Formula & Space group & Method & Bulk modulus [GPa] & expt. \\
\hline
ReO3-type tungstic oxide & - & r²SCAN & 256 & WO3 (P21/c): bulk modulus = 27 GPa \\
Zn$_{6}$HfSc$_{2}$ & P6/mmm, No. 191 & r²SCAN & 97 & - \\
ZnNi$_{9}$Co$_{2}$ & P4/mmm, No. 123 & r²SCAN & 208 & - \\
C3H9SBr & P21/m & r2SCAN+rVV10 & 12 & - \\
Ga$_{4}$Zn$_{4}$Sr$_{3}$ & Immm, No. 71 & r²SCAN & 50 & - \\
Mn$_{5}$VSi$_{2}$ & R-3m, No. 166 & r²SCAN & 228 & - \\
MnBa$_{2}$S$_{3}$ & Pnma, No. 62 & r2SCAN+rVV10 & 48 & - \\
Ga$_{2}$Ag$_{2}$Sr & P4/nmm, No. 129 & r²SCAN & 62 & - \\